DFT results

TlCu2RuCl8 (space group P-1) | r2SCAN+U+rVV10 | unsigned on-site spin magnetic moment (Cu, w/ SOC): 0.30 μ_B | unsigned on-site spin magnetic moment (Ru, w/ SOC): 1.23 μ_B
Pa$_2$NiBi$_4$ (space group P$\bar{4}$m2, No. 115) | r2SCAN+rVV10 | unsigned on-site spin magnetic moment (Pa, w/ SOC): 0.39 μ_B
Ba$_2$CuUS$_5$ (space group Cmc2$_1$, No. 36) | r2SCAN+rVV10 | unsigned on-site spin magnetic moment (U, w/ SOC): 1.10 μ_B
SrPtNpO$_6$ (space group P$\bar{3}$1c, No. 163) | r2SCAN | unsigned on-site spin magnetic moment (Np, w/ SOC): 0.97 μ_B | net spin magnetisation including spin-orbit coupling: 0.94 μB per formula unit
AuCu3-type UGe3 (space group Pm-3m) | r2SCAN | unsigned on-site spin magnetic moment (U, w/ SOC): 1.54 μ_B
Gd$_2$TeO$_6$ (space group P2$_1$2$_1$2$_1$, No. 19) | r2SCAN | unsigned on-site spin magnetic moment (Gd, w/ SOC): 6.83 μ_B
RbCuAmS$_3$ (space group Cmcm, No. 63) | r2SCAN+rVV10 | unsigned on-site spin magnetic moment (Cu, w/ SOC): 0.21 μ_B | unsigned on-site spin magnetic moment (Am, w/ SOC): 5.31 μ_B | unsigned on-site spin magnetic moment (S, w/ SOC): 0.15 μ_B
Sr$_2$NpVO$_6$ (space group P2$_1$/c, No. 14) | r2SCAN+U | unsigned on-site spin magnetic moment (Np, w/ SOC): 1.75 μ_B | unsigned on-site spin magnetic moment (V, w/ SOC): 1.47 μ_B | net spin magnetisation including spin-orbit coupling: 3.88 μB per formula unit
CaPuTe$_2$ (space group P$\bar{3}$m1, No. 164) | r2SCAN+rVV10 | unsigned on-site spin magnetic moment (Pu, w/ SOC): 5.18 μ_B | net spin magnetisation including spin-orbit coupling: 5.72 μB per formula unit
V$_2$MoTe$_6$ (space group C2/m, No. 12) | r2SCAN+rVV10 | unsigned on-site spin magnetic moment (V, w/ SOC): 1.47 μ_B | unsigned on-site spin magnetic moment (Mo, w/ SOC): 1.29 μ_B
NiPt$_2$ (space group I4/mmm, No. 139) | r2SCAN | unsigned on-site spin magnetic moment (Ni, w/ SOC): 1.02 μ_B | unsigned on-site spin magnetic moment (Pt, w/ SOC): 0.31 μ_B | net spin magnetisation including spin-orbit coupling: 1.56 μB per formula unit
V3FePt12 (space group P4/mmm) | r2SCAN | unsigned on-site spin magnetic moment (Fe, w/ SOC): 3.60 μ_B | net spin magnetisation including spin-orbit coupling: 8.98 μB per formula unit
NiGaAtO$_6$ (space group P$\bar{3}$1c, No. 163) | r2SCAN+U | unsigned on-site spin magnetic moment (Ni, w/ SOC): 1.73 μ_B
LaCuPuS$_4$ (space group P$\bar{1}$, No. 2) | r2SCAN | unsigned on-site spin magnetic moment (Pu, w/ SOC): 4.55 μ_B | net spin magnetisation including spin-orbit coupling: 4.84 μB per formula unit
Rb$_2$NaNpCl$_6$ (space group P2$_1$/c, No. 14) | r2SCAN+rVV10 | unsigned on-site spin magnetic moment (Np, w/ SOC): 3.55 μ_B | net spin magnetisation including spin-orbit coupling: 3.88 μB per formula unit
KAmO$_2$(CO$_3$) (space group P6$_3$/mmc, No. 194) | r2SCAN | unsigned on-site spin magnetic moment (Am, w/ SOC): 3.28 μ_B
Yb2ZnS4 (space group Pnma) | r2SCAN | unsigned on-site spin magnetic moment (Yb, w/ SOC): 0.65 μ_B
Fe$_3$Pd$_{12}$Au (space group P4/mmm, No. 123) | r2SCAN | unsigned on-site spin magnetic moment (Fe, w/ SOC): 3.55 μ_B | net spin magnetisation including spin-orbit coupling: 13.77 μB per formula unit
Hf4Mn3Cu (space group Pmmm) | r2SCAN | unsigned on-site spin magnetic moment (Hf, w/ SOC): 0.44 μ_B | net spin magnetisation including spin-orbit coupling: 5.66 μB per formula unit
PbCo(SeO$_3$)$_2$ (space group Pna2$_1$, No. 33) | r2SCAN+U | unsigned on-site spin magnetic moment (Co, w/ SOC): 2.60 μ_B
NiRuIr$_3$ (space group P2$_1$/m, No. 11) | r2SCAN | unsigned on-site spin magnetic moment (Ni, w/ SOC): 0.42 μ_B | unsigned on-site spin magnetic moment (Ru, w/ SOC): 0.28 μ_B | net spin magnetisation including spin-orbit coupling: 1.04 μB per formula unit
Hf$_2$FeCo$_3$ (space group R$\bar{3}$m, No. 166) | r2SCAN | unsigned on-site spin magnetic moment (Hf, w/ SOC): 0.33 μ_B | unsigned on-site spin magnetic moment (Fe, w/ SOC): 2.55 μ_B | unsigned on-site spin magnetic moment (Co, w/ SOC): 1.38 μ_B | net spin magnetisation including spin-orbit coupling: 5.10 μB per formula unit
Hg$_2$ReF$_6$ (space group P$\bar{3}$1m, No. 162) | r2SCAN+rVV10 | unsigned on-site spin magnetic moment (Re, w/ SOC): 0.76 μ_B
mercury chromite (space group Fd$\bar{3}$m, No. 227) | r2SCAN+U | unsigned on-site spin magnetic moment (Cr, w/ SOC): 2.50 μ_B | net spin magnetisation including spin-orbit coupling: 6.00 μB per formula unit
TlPuO$_3$(SeO$_3$) (space group P1, No. 1) | r2SCAN | unsigned on-site spin magnetic moment (Pu, w/ SOC): 0.92 μ_B | net spin magnetisation including spin-orbit coupling: 0.95 μB per formula unit
K$_2$NaPbF$_6$ (space group P2$_1$/c, No. 14) | r2SCAN | unsigned on-site spin magnetic moment (Pb, w/ SOC): 0.17 μ_B
TlPaVO$_5$ (space group C2/c, No. 15) | r2SCAN | unsigned on-site spin magnetic moment (V, w/ SOC): 0.67 μ_B | net spin magnetisation including spin-orbit coupling: 0.99 μB per formula unit
Ce$_6$SbS$_{12}$ (space group R$\bar{3}$, No. 148) | r2SCAN+rVV10 | unsigned on-site spin magnetic moment (Ce, w/ SOC): 0.70 μ_B
CdNpO$_4$ (space group Cmmm, No. 65) | r2SCAN+U | unsigned on-site spin magnetic moment (Np, w/ SOC): 0.88 μ_B
MnTaVO6 (space group P-31c) | r2SCAN+U | unsigned on-site spin magnetic moment (Mn, w/ SOC): 4.20 μ_B
MnPtZn (space group Imm2, No. 44) | r2SCAN | unsigned on-site spin magnetic moment (Mn, w/ SOC): 3.97 μ_B
BaHgPuTe$_3$ (space group P2$_1$/m, No. 11) | r2SCAN+rVV10 | unsigned on-site spin magnetic moment (Pu, w/ SOC): 4.76 μ_B